Computed values

Formula & Symmetry & Theory & Result \\
\hline
intermetallic TiTcBe4 & F-43m & DFT-r2SCAN & magnetisation μ_0M 0.028 T; spin polarization at E_F -11 % \\
LaZn3As3 (lanthanum zinc arsenide) & P63/mmc & DFT-r2SCAN & hole effective mass in the ab plane 0.39 m_e; c-axis hole effective mass 0.97 m_e \\